## In2SnBi2 (C2/m)
r2SCAN+rVV10 results
N(EF): 0.42 per eV per atom

## Co2Pd5Pt4 (P2/m)
DFT-r2SCAN results
average Bader volume of Co: 9.7 Å3
average Bader volume of Pd: 15.0 Å3
average Bader volume of Pt: 16.9 Å3